Relaxed structures from a DFT study of a neutral Be atom on Ga's site in clean GaAs(111)B-2×2

They can include metastable forms and reference structures, such as a clean host or a free molecule. Learned potentials proposed many of the starting structures, and made any amorphous part.

A slab (As72BeGa59H18), relaxed in r2SCAN+rVV10 with the first 45 atoms held:
150
Lattice="13.834 0 0 6.917 11.9806 0 0 0 32.5" pbc="T T F"
H 12.394 0.087 6
H 0.795 1.204 6
H 7.562 2.704 6
H 5.477 4.08 6
H 7.712 5.197 6
H 14.479 6.697 6
H 12.394 8.073 6
H 14.628 9.191 6
H 7.562 10.691 6
As 0 0 6.51
As 6.917 3.994 6.51
As 13.834 7.987 6.51
H 6.917 0 7.4
H 3.458 1.997 7.4
H 10.375 1.997 7.4
H 13.834 3.994 7.4
H 3.459 5.99 7.4
H 10.376 5.99 7.4
H 6.917 7.987 7.4
H 10.376 9.984 7.4
H 17.293 9.984 7.4
Ga 0 0 8.97
Ga 6.917 0 8.97
Ga 3.458 1.997 8.97
Ga 10.375 1.997 8.97
Ga 6.917 3.994 8.97
Ga 13.834 3.994 8.97
Ga 3.459 5.99 8.97
Ga 10.376 5.99 8.97
Ga 6.917 7.987 8.97
Ga 13.834 7.987 8.97
Ga 10.376 9.984 8.97
Ga 17.293 9.984 8.97
As 2.306 0 9.785
As 9.223 0 9.785
As 5.764 1.997 9.785
As 12.681 1.997 9.785
As 2.306 3.994 9.785
As 9.223 3.994 9.785
As 5.764 5.99 9.785
As 12.681 5.99 9.785
As 9.223 7.987 9.785
As 16.14 7.987 9.785
As 5.764 9.984 9.785
As 12.681 9.984 9.785
Ga 2.282 -0.001 12.241
Ga 9.215 -0.001 12.204
Ga 5.783 2.011 12.23
Ga 12.699 1.981 12.23
Ga 9.199 3.992 12.241
Ga 16.136 3.992 12.206
Ga 5.784 5.973 12.23
Ga 12.698 6.004 12.23
Ga 9.216 7.984 12.205
Ga 16.116 7.986 12.241
Ga 5.78 10.001 12.231
Ga 12.698 9.965 12.232
As 4.616 0 13.014
As 11.519 0.004 13.022
As 4.607 3.994 13.022
As 11.532 3.994 13.017
As 4.615 7.987 13.015
As 11.519 7.984 13.022
As 8.073 1.987 13.069
As 14.991 2.006 13.068
As 8.074 5.999 13.071
As 14.99 5.98 13.067
As 8.073 9.974 13.067
As 14.99 9.993 13.068
Ga 11.525 0.007 15.446
Ga 4.627 3.989 15.447
Ga 11.526 7.972 15.447
Ga 8.071 1.99 15.517
Ga 14.986 2.002 15.516
Ga 11.535 3.99 15.483
Ga 8.072 5.988 15.52
Ga 14.985 5.978 15.514
Ga 4.625 7.984 15.48
Ga 8.067 9.971 15.514
Ga 14.984 9.988 15.516
Ga 11.542 11.976 15.48
As 13.809 0 16.292
As 3.476 2.013 16.284
As 10.386 1.99 16.303
As 6.903 3.993 16.315
As 3.475 5.973 16.282
As 10.387 5.998 16.306
As 13.809 7.986 16.293
As 10.391 9.966 16.282
As 17.309 10.002 16.283
As 6.913 0.001 16.363
As 13.828 3.993 16.363
As 6.913 7.986 16.363
Ga 3.5 2.036 18.725
Ga 3.501 5.934 18.723
Ga 13.779 7.976 18.732
Ga 10.411 9.923 18.723
Ga 17.326 10.029 18.725
Ga 20.695 11.978 18.731
Ga 10.382 1.995 18.75
Ga 6.924 3.984 18.76
Ga 13.829 3.987 18.834
Ga 10.384 5.977 18.754
Ga 6.923 7.973 18.834
Ga 13.839 11.979 18.834
As 16.143 7.985 19.325
As 9.224 11.978 19.325
As 9.224 3.994 19.522
As 9.241 0.007 19.639
As 12.668 1.986 19.65
As 2.319 3.992 19.64
As 5.762 5.973 19.65
As 9.241 7.98 19.64
As 5.761 2.012 19.654
As 12.67 6.001 19.653
As 12.677 9.974 19.651
As 19.594 9.993 19.654
Be 9.234 3.979 21.703
Ga 16.148 7.977 21.695
Ga 9.23 11.97 21.695
Ga 9.383 0.049 22.133
Ga 12.56 1.883 22.14
Ga 5.744 2.154 22.145
Ga 2.508 3.981 22.131
Ga 5.749 5.812 22.14
Ga 12.556 6.088 22.145
Ga 9.386 7.911 22.133
Ga 12.592 9.803 22.139
Ga 19.505 10.147 22.142
As 8.19 2.193 22.596
As 11.3 3.989 22.599
As 8.194 5.777 22.595
As 4.54 0.003 22.692
As 1.188 1.917 22.685
As 15.021 6.054 22.689
As 18.376 7.972 22.692
As 15.04 9.915 22.685
As 8.12 10.037 22.689
As 11.517 0.018 23.296
As 4.629 3.993 23.297
As 11.518 7.97 23.298
As 1.59 1.235 25.006
As 8.512 2.749 24.959
As 10.656 3.987 24.961
As 8.512 5.225 24.959
As 15.425 6.741 25.006
As 17.578 7.98 25.009
As 15.43 9.225 25.006
As 8.51 10.731 25.007
As 10.66 11.977 25.009

A slab (As72BeGa59H18, net moment 1 μB), relaxed in r2SCAN+rVV10 with the first 45 atoms held:
150
Lattice="13.834 0 0 6.917 11.9806 0 0 0 32.5" pbc="T T F"
H 12.394 0.087 6
H 0.795 1.204 6
H 7.562 2.704 6
H 5.477 4.08 6
H 7.712 5.197 6
H 14.479 6.697 6
H 12.394 8.073 6
H 14.628 9.191 6
H 7.562 10.691 6
As 0 0 6.51
As 6.917 3.994 6.51
As 13.834 7.987 6.51
H 6.917 0 7.4
H 3.458 1.997 7.4
H 10.375 1.997 7.4
H 13.834 3.994 7.4
H 3.459 5.99 7.4
H 10.376 5.99 7.4
H 6.917 7.987 7.4
H 10.376 9.984 7.4
H 17.293 9.984 7.4
Ga 0 0 8.97
Ga 6.917 0 8.97
Ga 3.458 1.997 8.97
Ga 10.375 1.997 8.97
Ga 6.917 3.994 8.97
Ga 13.834 3.994 8.97
Ga 3.459 5.99 8.97
Ga 10.376 5.99 8.97
Ga 6.917 7.987 8.97
Ga 13.834 7.987 8.97
Ga 10.376 9.984 8.97
Ga 17.293 9.984 8.97
As 2.306 0 9.785
As 9.223 0 9.785
As 5.764 1.997 9.785
As 12.681 1.997 9.785
As 2.306 3.994 9.785
As 9.223 3.994 9.785
As 5.764 5.99 9.785
As 12.681 5.99 9.785
As 9.223 7.987 9.785
As 16.14 7.987 9.785
As 5.764 9.984 9.785
As 12.681 9.984 9.785
Ga 2.28 -0.001 12.242
Ga 9.214 0.002 12.205
Ga 5.782 2.013 12.23
Ga 12.698 1.982 12.229
Ga 9.196 3.994 12.241
Ga 16.132 3.994 12.205
Ga 5.782 5.976 12.23
Ga 12.7 6.006 12.231
Ga 9.214 7.988 12.205
Ga 16.117 7.986 12.241
Ga 5.782 9.999 12.231
Ga 12.699 9.969 12.229
As 4.615 -0.001 13.013
As 11.52 0.001 13.011
As 4.604 3.994 13.013
As 11.53 3.994 13.012
As 4.616 7.987 13.016
As 11.521 7.987 13.012
As 8.072 1.989 13.072
As 14.99 2.006 13.065
As 8.073 6 13.068
As 14.992 5.98 13.072
As 8.072 9.973 13.072
As 14.991 9.992 13.064
Ga 11.528 0.001 15.432
Ga 4.614 3.998 15.434
Ga 11.53 7.987 15.432
Ga 8.064 1.996 15.523
Ga 14.981 2.003 15.513
Ga 11.53 3.996 15.476
Ga 8.064 6 15.516
Ga 14.989 5.984 15.523
Ga 4.624 7.986 15.482
Ga 8.065 9.975 15.523
Ga 14.989 9.985 15.511
Ga 11.538 11.978 15.479
As 13.807 0 16.289
As 3.475 2.015 16.27
As 10.391 1.979 16.28
As 6.888 4 16.3
As 13.824 3.993 16.35
As 3.482 5.973 16.291
As 10.39 6.01 16.277
As 13.809 7.987 16.289
As 10.393 9.965 16.28
As 17.312 10.001 16.277
As 13.833 11.975 16.35
As 6.911 7.983 16.37
Ga 3.486 2.037 18.71
Ga 10.403 1.951 18.722
Ga 6.851 4.037 18.745
Ga 3.531 5.958 18.739
Ga 10.402 6.043 18.719
Ga 13.779 7.984 18.728
Ga 10.407 9.931 18.722
Ga 17.332 10.029 18.719
Ga 20.687 11.977 18.728
Ga 13.81 3.995 18.814
Ga 6.903 7.966 18.844
Ga 13.843 11.962 18.814
As 9.222 3.996 19.311
As 16.144 7.987 19.312
As 9.222 11.978 19.313
As 5.77 1.999 19.597
As 12.671 1.987 19.649
As 16.141 3.999 19.587
As 12.671 6.002 19.648
As 9.232 7.989 19.64
As 12.678 9.97 19.649
As 19.598 9.991 19.65
As 16.157 11.977 19.637
As 5.76 5.983 19.754
Ga 9.195 4.047 21.676
Ga 16.2 7.989 21.677
Ga 9.22 11.976 21.677
Ga 12.563 1.841 22.133
Ga 5.743 2.065 22.077
Ga 2.377 4.009 22.07
Be 5.785 6.027 22.069
Ga 12.573 6.154 22.134
Ga 9.39 7.956 22.132
Ga 12.605 9.804 22.133
Ga 19.488 10.112 22.139
Ga 16.338 11.968 22.126
As 8.012 5.936 22.643
As 4.593 7.909 22.646
As 1.188 1.915 22.691
As 8.146 2.079 22.681
As 11.414 4.006 22.695
As 4.707 4.157 22.696
As 15.022 6.096 22.682
As 15.056 9.891 22.692
As 8.114 10.058 22.685
As 11.439 11.97 22.693
As 11.515 7.987 23.306
As 18.451 11.97 23.306
As 3.747 0.009 25.014
As 1.592 1.253 25.012
As 8.467 2.786 25.003
As 10.606 4.051 25.006
As 8.446 5.274 24.96
As 15.473 6.729 25.003
As 17.636 7.955 24.962
As 15.497 9.214 25.004
As 8.512 10.75 25.002

A slab (As72BeGa59H18), relaxed in r2SCAN+rVV10 with the first 45 atoms held:
150
Lattice="13.834 0 0 6.917 11.9806 0 0 0 32.5" pbc="T T F"
H 12.394 0.087 6
H 0.795 1.204 6
H 7.562 2.704 6
H 5.477 4.08 6
H 7.712 5.197 6
H 14.479 6.697 6
H 12.394 8.073 6
H 14.628 9.191 6
H 7.562 10.691 6
As 0 0 6.51
As 6.917 3.994 6.51
As 13.834 7.987 6.51
H 6.917 0 7.4
H 3.458 1.997 7.4
H 10.375 1.997 7.4
H 13.834 3.994 7.4
H 3.459 5.99 7.4
H 10.376 5.99 7.4
H 6.917 7.987 7.4
H 10.376 9.984 7.4
H 17.293 9.984 7.4
Ga 0 0 8.97
Ga 6.917 0 8.97
Ga 3.458 1.997 8.97
Ga 10.375 1.997 8.97
Ga 6.917 3.994 8.97
Ga 13.834 3.994 8.97
Ga 3.459 5.99 8.97
Ga 10.376 5.99 8.97
Ga 6.917 7.987 8.97
Ga 13.834 7.987 8.97
Ga 10.376 9.984 8.97
Ga 17.293 9.984 8.97
As 2.306 0 9.785
As 9.223 0 9.785
As 5.764 1.997 9.785
As 12.681 1.997 9.785
As 2.306 3.994 9.785
As 9.223 3.994 9.785
As 5.764 5.99 9.785
As 12.681 5.99 9.785
As 9.223 7.987 9.785
As 16.14 7.987 9.785
As 5.764 9.984 9.785
As 12.681 9.984 9.785
Ga 9.211 0.006 12.207
Ga 5.785 2.014 12.229
Ga 12.7 1.981 12.229
Ga 2.309 3.991 12.207
Ga 9.194 3.992 12.241
Ga 5.786 5.968 12.23
Ga 12.7 6.002 12.229
Ga 9.211 7.976 12.207
Ga 16.118 7.986 12.241
Ga 5.781 9.996 12.229
Ga 12.699 9.967 12.23
Ga 9.201 11.978 12.241
As 4.617 0.002 13.015
As 11.519 0.002 13.014
As 4.611 3.994 13.031
As 11.53 3.994 13.014
As 4.617 7.986 13.016
As 11.519 7.986 13.014
As 1.158 2.007 13.068
As 8.069 1.994 13.082
As 8.07 5.994 13.085
As 14.991 5.98 13.067
As 8.073 9.972 13.067
As 14.99 9.995 13.069
Ga 11.526 0.002 15.434
Ga 11.527 7.975 15.434
Ga 4.628 0.001 15.481
Ga 1.159 2 15.516
Ga 8.042 2.033 15.536
Ga 4.67 3.986 15.457
Ga 11.534 3.989 15.48
Ga 8.044 5.945 15.539
Ga 14.994 5.976 15.514
Ga 4.629 7.975 15.481
Ga 8.067 9.963 15.515
Ga 14.983 9.995 15.516
As 13.808 -0.001 16.285
As 3.48 2.021 16.281
As 10.38 1.984 16.282
As 3.481 5.965 16.279
As 10.382 6.005 16.284
As 13.809 7.988 16.285
As 10.393 9.967 16.277
As 17.31 10.001 16.279
As 6.916 0.011 16.364
As 6.889 3.995 16.445
As 13.828 3.993 16.359
As 6.916 7.977 16.365
Ga 3.552 2.043 18.725
Ga 10.376 1.994 18.726
Be 6.884 3.979 18.707
Ga 3.553 5.923 18.723
Ga 10.374 5.976 18.728
Ga 13.783 7.979 18.721
Ga 10.412 9.924 18.719
Ga 17.326 10.026 18.719
Ga 20.7 11.972 18.722
Ga 6.899 0.046 18.837
Ga 13.84 3.986 18.829
Ga 6.901 7.924 18.838
As 2.32 0.009 19.304
As 9.077 3.992 19.268
As 16.155 7.97 19.304
As 9.234 0.009 19.626
As 12.661 1.986 19.635
As 5.838 2.139 19.578
As 2.329 3.991 19.623
As 5.839 5.845 19.576
As 12.661 5.996 19.638
As 9.235 7.976 19.626
As 5.766 9.977 19.64
As 12.685 9.987 19.638
Ga 9.215 3.989 21.63
Ga 16.147 7.983 21.67
Ga 9.229 11.973 21.67
Ga 5.679 2.17 22.048
Ga 5.681 5.803 22.048
Ga 9.411 0.003 22.11
Ga 12.593 1.832 22.118
Ga 2.51 3.986 22.105
Ga 12.591 6.143 22.121
Ga 9.411 7.969 22.111
Ga 12.592 9.82 22.12
Ga 19.508 10.135 22.122
As 4.537 0.01 22.659
As 1.203 1.918 22.673
As 8.114 2.076 22.668
As 11.431 3.989 22.659
As 8.114 5.902 22.67
As 15.037 6.059 22.674
As 18.371 7.966 22.659
As 15.039 9.904 22.678
As 8.121 10.053 22.679
As 4.629 3.99 23.276
As 11.529 7.985 23.294
As 18.445 11.978 23.293
As 3.759 0.012 24.981
As 1.603 1.242 24.991
As 8.508 2.747 24.988
As 10.659 3.987 24.981
As 8.509 5.228 24.989
As 15.437 6.735 24.992
As 17.594 7.965 24.981
As 15.449 9.218 24.994
As 8.531 10.739 24.994

A slab (As72BeGa59H18), relaxed in r2SCAN+rVV10 with the first 45 atoms held:
150
Lattice="13.834 0 0 6.917 11.9806 0 0 0 32.5" pbc="T T F"
H 12.394 0.087 6
H 0.795 1.204 6
H 7.562 2.704 6
H 5.477 4.08 6
H 7.712 5.197 6
H 14.479 6.697 6
H 12.394 8.073 6
H 14.628 9.191 6
H 7.562 10.691 6
As 0 0 6.51
As 6.917 3.994 6.51
As 13.834 7.987 6.51
H 6.917 0 7.4
H 3.458 1.997 7.4
H 10.375 1.997 7.4
H 13.834 3.994 7.4
H 3.459 5.99 7.4
H 10.376 5.99 7.4
H 6.917 7.987 7.4
H 10.376 9.984 7.4
H 17.293 9.984 7.4
Ga 0 0 8.97
Ga 6.917 0 8.97
Ga 3.458 1.997 8.97
Ga 10.375 1.997 8.97
Ga 6.917 3.994 8.97
Ga 13.834 3.994 8.97
Ga 3.459 5.99 8.97
Ga 10.376 5.99 8.97
Ga 6.917 7.987 8.97
Ga 13.834 7.987 8.97
Ga 10.376 9.984 8.97
Ga 17.293 9.984 8.97
As 2.306 0 9.785
As 9.223 0 9.785
As 5.764 1.997 9.785
As 12.681 1.997 9.785
As 2.306 3.994 9.785
As 9.223 3.994 9.785
As 5.764 5.99 9.785
As 12.681 5.99 9.785
As 9.223 7.987 9.785
As 16.14 7.987 9.785
As 5.764 9.984 9.785
As 12.681 9.984 9.785
Ga 5.781 2.01 12.229
Ga 12.699 1.979 12.23
Ga 9.195 3.999 12.245
Ga 16.134 3.99 12.204
Ga 5.786 5.978 12.23
Ga 12.7 6.005 12.229
Ga 9.211 7.985 12.204
Ga 16.126 7.985 12.245
Ga 5.786 9.992 12.23
Ga 12.701 9.965 12.229
Ga 9.196 11.971 12.245
Ga 16.134 11.979 12.204
As 4.615 -0.001 13.015
As 4.605 3.996 13.013
As 11.531 3.995 13.015
As 4.623 7.987 13.032
As 11.518 7.988 13.013
As 18.439 11.979 13.014
As 1.156 2.005 13.069
As 8.072 1.989 13.067
As 8.069 6.007 13.084
As 14.991 5.981 13.067
As 8.069 9.968 13.083
As 14.992 9.993 13.069
Ga 4.618 3.994 15.434
Ga 11.526 7.982 15.433
Ga 18.453 11.968 15.434
Ga 1.15 1.991 15.517
Ga 8.066 1.992 15.514
Ga 11.536 3.995 15.48
Ga 8.042 6.039 15.538
Ga 14.994 5.979 15.515
Ga 4.677 7.98 15.505
Ga 8.045 9.924 15.538
Ga 14.995 9.984 15.517
Ga 11.536 11.969 15.48
As 3.476 2.016 16.278
As 10.392 1.979 16.277
As 6.894 4.005 16.292
As 3.48 5.98 16.283
As 10.381 6.012 16.283
As 13.807 7.987 16.286
As 10.382 9.965 16.282
As 17.316 9.994 16.284
As 20.729 11.971 16.293
As 6.913 0.001 16.358
As 13.828 3.994 16.358
As 6.911 7.989 16.509
Ga 10.412 1.943 18.717
Ga 3.494 2.034 18.718
Ga 6.846 4.039 18.733
Ga 3.551 5.945 18.727
Ga 10.375 6.072 18.727
Ga 13.784 7.98 18.724
Ga 10.377 9.885 18.727
Ga 17.383 10.009 18.728
Ga 20.684 11.919 18.734
Ga 13.836 3.986 18.827
Be 6.923 7.973 18.811
Ga 13.836 11.974 18.827
As 9.221 3.998 19.305
As 16.148 7.983 19.305
As 9.223 11.972 19.305
As 5.766 2.023 19.639
As 12.683 1.968 19.637
As 2.331 4.005 19.627
As 12.659 6.003 19.638
As 5.834 6.11 19.584
As 9.088 7.987 19.574
As 5.834 9.864 19.587
As 12.66 9.969 19.637
As 16.166 11.966 19.627
Ga 9.224 3.995 21.671
Ga 16.15 7.983 21.672
Ga 9.224 11.971 21.672
Ga 5.679 5.829 22.043
Ga 9.408 7.98 22.036
Ga 19.514 10.131 22.046
Ga 12.592 1.826 22.12
Ga 5.673 2.159 22.121
Ga 2.499 3.99 22.113
Ga 12.586 6.154 22.121
Ga 12.588 9.813 22.119
Ga 16.333 11.973 22.113
As 4.526 -0.001 22.682
As 1.203 1.917 22.678
As 8.119 2.07 22.679
As 11.443 3.989 22.681
As 8.114 5.917 22.667
As 15.031 6.065 22.679
As 18.367 7.983 22.671
As 15.032 9.902 22.678
As 8.114 10.049 22.669
As 4.625 4.019 23.271
As 11.497 7.987 23.274
As 18.46 11.953 23.27
As 1.587 1.233 24.997
As 8.505 2.754 24.997
As 10.655 3.996 24.999
As 8.506 5.238 24.986
As 15.431 6.742 24.997
As 17.582 7.983 24.989
As 15.433 9.226 24.997
As 8.505 10.73 24.987
As 10.655 11.972 24.999

A slab (As72BeGa59H18), relaxed in r2SCAN+rVV10 with the first 45 atoms held:
150
Lattice="13.834 0 0 6.917 11.9806 0 0 0 32.5" pbc="T T F"
H 12.394 0.087 6
H 0.795 1.204 6
H 7.562 2.704 6
H 5.477 4.08 6
H 7.712 5.197 6
H 14.479 6.697 6
H 12.394 8.073 6
H 14.628 9.191 6
H 7.562 10.691 6
As 0 0 6.51
As 6.917 3.994 6.51
As 13.834 7.987 6.51
H 6.917 0 7.4
H 3.458 1.997 7.4
H 10.375 1.997 7.4
H 13.834 3.994 7.4
H 3.459 5.99 7.4
H 10.376 5.99 7.4
H 6.917 7.987 7.4
H 10.376 9.984 7.4
H 17.293 9.984 7.4
Ga 0 0 8.97
Ga 6.917 0 8.97
Ga 3.458 1.997 8.97
Ga 10.375 1.997 8.97
Ga 6.917 3.994 8.97
Ga 13.834 3.994 8.97
Ga 3.459 5.99 8.97
Ga 10.376 5.99 8.97
Ga 6.917 7.987 8.97
Ga 13.834 7.987 8.97
Ga 10.376 9.984 8.97
Ga 17.293 9.984 8.97
As 2.306 0 9.785
As 9.223 0 9.785
As 5.764 1.997 9.785
As 12.681 1.997 9.785
As 2.306 3.994 9.785
As 9.223 3.994 9.785
As 5.764 5.99 9.785
As 12.681 5.99 9.785
As 9.223 7.987 9.785
As 16.14 7.987 9.785
As 5.764 9.984 9.785
As 12.681 9.984 9.785
Ga 9.214 0.004 12.202
Ga 5.787 2.013 12.228
Ga 12.696 1.985 12.228
Ga 2.309 3.99 12.203
Ga 9.174 4.038 12.248
Ga 5.838 5.969 12.237
Ga 12.695 6.002 12.228
Ga 9.192 7.933 12.21
Ga 16.128 7.981 12.24
Ga 5.788 9.988 12.228
Ga 12.696 9.958 12.228
Ga 9.199 11.968 12.24
As 4.617 0.001 13.011
As 11.521 0 13.009
As 4.611 4.003 13.012
As 11.52 3.998 13.013
As 4.624 7.978 13.013
As 11.509 7.986 13.011
As 8.077 2.001 13.065
As 14.99 2.006 13.062
As 14.989 5.98 13.063
As 8.077 9.962 13.064
As 14.991 9.994 13.062
As 8.072 6.002 13.205
Ga 4.677 3.993 15.434
Ga 11.498 7.931 15.433
Ga 18.449 11.976 15.426
Ga 1.154 1.996 15.506
Ga 8.049 2.038 15.513
Ga 11.504 4.033 15.48
Be 8.075 5.984 15.482
Ga 14.992 5.974 15.508
Ga 4.684 7.966 15.48
Ga 8.054 9.912 15.513
Ga 14.988 9.983 15.506
Ga 11.541 11.969 15.474
As 6.97 4.126 16.222
As 10.239 6.008 16.213
As 6.921 0.016 16.346
As 3.488 2.026 16.263
As 10.387 1.987 16.262
As 13.812 3.995 16.346
As 3.485 5.969 16.262
As 6.99 7.854 16.293
As 13.793 7.982 16.272
As 10.39 9.956 16.262
As 17.322 9.986 16.264
As 20.733 11.961 16.272
Ga 6.87 3.998 18.646
Ga 10.399 6.031 18.639
Ga 10.409 1.948 18.698
Ga 3.498 2.037 18.699
Ga 3.505 5.934 18.698
Ga 6.926 7.967 18.749
Ga 13.78 7.977 18.705
Ga 10.409 9.92 18.698
Ga 17.333 10.023 18.7
Ga 20.697 11.969 18.706
Ga 13.834 3.99 18.811
Ga 13.834 11.977 18.81
As 9.224 3.994 19.297
As 16.144 7.98 19.298
As 9.228 11.974 19.298
As 5.77 2.02 19.614
As 12.678 1.981 19.629
As 2.322 3.99 19.619
As 5.772 5.975 19.622
As 12.659 5.997 19.614
As 9.234 7.973 19.612
As 5.77 9.974 19.616
As 12.678 9.97 19.628
As 16.157 11.977 19.619
Ga 9.227 3.991 21.66
Ga 16.144 7.982 21.663
Ga 9.228 11.976 21.663
Ga 12.592 1.828 22.111
Ga 5.679 2.159 22.099
Ga 2.497 3.988 22.104
Ga 5.677 5.82 22.102
Ga 12.585 6.147 22.098
Ga 9.416 7.978 22.094
Ga 12.59 9.815 22.11
Ga 19.514 10.132 22.1
Ga 16.332 11.974 22.104
As 1.201 1.916 22.671
As 8.12 2.068 22.669
As 11.443 3.987 22.671
As 8.118 5.909 22.672
As 15.03 6.06 22.664
As 18.362 7.978 22.67
As 15.034 9.902 22.671
As 8.122 10.052 22.668
As 11.448 11.979 22.667
As 4.615 3.989 23.282
As 11.528 7.98 23.283
As 18.451 11.968 23.279
As 1.596 1.235 24.989
As 8.51 2.746 24.988
As 10.661 3.987 24.99
As 8.511 5.229 24.99
As 15.422 6.737 24.984
As 17.575 7.975 24.988
As 15.427 9.22 24.988
As 8.516 10.732 24.986
As 10.665 11.977 24.986

A slab (As72BeGa59H18), relaxed in r2SCAN+rVV10 with the first 45 atoms held:
150
Lattice="13.834 0 0 6.917 11.9806 0 0 0 32.5" pbc="T T F"
H 12.394 0.087 6
H 0.795 1.204 6
H 7.562 2.704 6
H 5.477 4.08 6
H 7.712 5.197 6
H 14.479 6.697 6
H 12.394 8.073 6
H 14.628 9.191 6
H 7.562 10.691 6
As 0 0 6.51
As 6.917 3.994 6.51
As 13.834 7.987 6.51
H 6.917 0 7.4
H 3.458 1.997 7.4
H 10.375 1.997 7.4
H 13.834 3.994 7.4
H 3.459 5.99 7.4
H 10.376 5.99 7.4
H 6.917 7.987 7.4
H 10.376 9.984 7.4
H 17.293 9.984 7.4
Ga 0 0 8.97
Ga 6.917 0 8.97
Ga 3.458 1.997 8.97
Ga 10.375 1.997 8.97
Ga 6.917 3.994 8.97
Ga 13.834 3.994 8.97
Ga 3.459 5.99 8.97
Ga 10.376 5.99 8.97
Ga 6.917 7.987 8.97
Ga 13.834 7.987 8.97
Ga 10.376 9.984 8.97
Ga 17.293 9.984 8.97
As 2.306 0 9.785
As 9.223 0 9.785
As 5.764 1.997 9.785
As 12.681 1.997 9.785
As 2.306 3.994 9.785
As 9.223 3.994 9.785
As 5.764 5.99 9.785
As 12.681 5.99 9.785
As 9.223 7.987 9.785
As 16.14 7.987 9.785
As 5.764 9.984 9.785
As 12.681 9.984 9.785
Ga 2.286 0.002 12.24
Ga 9.211 0.003 12.202
Ga 12.71 1.978 12.228
Ga 5.754 2.057 12.236
Ga 2.359 3.987 12.211
Ga 9.194 3.99 12.24
Ga 5.757 5.921 12.237
Ga 12.71 5.999 12.228
Ga 9.211 7.975 12.202
Ga 16.121 7.976 12.24
Ga 5.78 9.985 12.228
Ga 12.698 9.973 12.228
As 4.619 0.013 13.012
As 11.52 0 13.006
As 11.531 3.993 13.011
As 4.619 7.974 13.012
As 11.521 7.988 13.006
As 1.164 2.016 13.065
As 8.058 1.99 13.064
As 8.06 5.998 13.065
As 14.998 5.97 13.063
As 8.073 9.974 13.062
As 14.99 9.993 13.063
As 4.602 3.995 13.164
Be 4.621 3.978 15.409
Ga 11.534 7.978 15.422
Ga 18.451 11.972 15.423
Ga 4.603 0.049 15.478
Ga 1.213 2.006 15.514
Ga 8.033 2.029 15.512
Ga 11.547 3.985 15.473
Ga 8.032 5.943 15.514
Ga 15.047 5.962 15.511
Ga 4.606 7.921 15.479
Ga 8.069 9.964 15.507
Ga 14.985 9.989 15.508
As 3.55 2.146 16.209
As 6.74 3.994 16.218
As 3.551 5.838 16.21
As 6.907 0.01 16.346
As 13.821 0.012 16.271
As 10.374 1.979 16.261
As 13.839 3.992 16.345
As 10.375 6.003 16.262
As 6.909 7.978 16.346
As 13.822 7.971 16.27
As 10.4 9.981 16.261
As 17.315 9.982 16.262
Ga 3.501 2.049 18.638
Ga 6.85 3.987 18.644
Ga 3.503 5.921 18.64
Ga 10.41 1.946 18.697
Ga 10.409 6.027 18.698
Ga 13.785 7.98 18.704
Ga 10.41 9.932 18.697
Ga 17.326 10.02 18.698
Ga 20.702 11.973 18.704
Ga 6.914 0.002 18.809
Ga 13.845 3.987 18.81
Ga 6.914 7.973 18.81
As 2.318 0.01 19.283
As 9.209 3.989 19.283
As 16.152 7.967 19.284
As 5.755 2.014 19.619
As 12.678 1.983 19.627
As 2.332 3.989 19.61
As 5.756 5.967 19.62
As 12.678 5.997 19.628
As 9.238 7.983 19.617
As 12.679 9.97 19.627
As 19.595 9.991 19.628
As 16.155 11.976 19.617
Ga 2.315 0.004 21.65
Ga 9.217 3.99 21.65
Ga 16.149 7.974 21.651
Ga 12.591 1.83 22.109
Ga 5.672 2.158 22.099
Ga 2.502 3.988 22.093
Ga 5.672 5.818 22.1
Ga 12.591 6.147 22.11
Ga 9.414 7.982 22.102
Ga 12.591 9.816 22.109
Ga 19.509 10.14 22.11
Ga 16.33 11.974 22.102
As 1.201 1.919 22.665
As 8.115 2.067 22.664
As 11.437 3.989 22.662
As 8.114 5.91 22.666
As 15.035 6.058 22.665
As 18.363 7.98 22.668
As 15.038 9.897 22.659
As 8.121 10.061 22.659
As 11.446 11.978 22.667
As 4.612 3.989 23.285
As 11.529 7.983 23.287
As 18.446 11.976 23.286
As 1.594 1.237 24.983
As 8.507 2.746 24.982
As 10.658 3.987 24.981
As 8.508 5.229 24.983
As 15.427 6.739 24.983
As 17.577 7.98 24.985
As 15.428 9.222 24.979
As 8.51 10.735 24.979
As 10.66 11.976 24.984
